rhombohedral Ag2O6SnW in #146 / GGA-PBEsol / average electron effective mass 0.48 m_e